{"compound": "Sc₂CdO₄", "space_group": "Fd3̄m, cubic", "method": "PBEsol", "effective mass of electrons [mₑ]": 0.35}
{"compound": "SnHfTe₂Se₂", "space_group": "C2, monoclinic", "method": "r2SCAN", "remark": "doubtful", "m_h* (harmonic average over directions) [mₑ]": 0.687}